[DFT (LDA)] tetragonal Ag2AlBSe4 (I-4) (remark: doubtful): hole mass (harmonic mean over directions) = 0.696 m_e